Calculations on the (001) surface plane of Pt₄Cu₅Al (P1̄, #2) (11.5 Å thick film) with HSE06 hybrid DFT yield a density of states within about 0.2 eV of the Fermi energy of 0.251 states/eV per atom.

Calculations on the (001) surface plane of HfB₁₂ (hafnium dodecaboride) (Fm3̄m, #225) (11.0 Å thick film) with DFT-LDA yield a density of states within about 0.2 eV of the Fermi energy of 0.155 states/eV per atom.

With DFT (PBEsol), we obtain for the (010) surface plane of BaRu₂Ge₂ (Fddd, #70) (10.5 Å thick film) a density of states within about 0.2 eV of the Fermi energy of 0.714 states/eV per atom.

With HSE06 hybrid DFT, we obtain for the (101) surface plane of IrCoGe₄ (P4/mmm, #123) (6.6 Å thick film) a density of states within about 0.2 eV of the Fermi energy of 0.400 states/eV per atom.